{"formula": "methylated amorphous SiO2 as a model for SiOCH, with 2.8 Si–CH3 nm⁻² and 1.4 OH nm⁻²", "case": "reaction O-[C10H23Si]* + Ru(EtCp)2 → O-Ru(EtCp)* + [C10H23Si]EtCp (Ru(EtCp)2 = bis(ethylcyclopentadienyl)ruthenium) at a full inhibitor layer of (dimethylamino)dimethyl(octyl)silane (bound by SiMe2(nOct)(NMe2) + H* → SiC10H23* + C2H7N; 0.7 per nm²), A = 1.45 nm², P = 10 Pa", "xc": "transition-state theory on HSE06-D3(BJ)//r2SCAN+rVV10", "remark": "not checked against measurements; a higher saddle may lie on the way; from a constrained structure, not a true saddle; one patch of a glass that a learned potential made; the slab may have a lower form; with estimated vibrations", "log10 of the rate constant of the reaction from the adsorbed state in s⁻¹ (250 °C)": -22.6}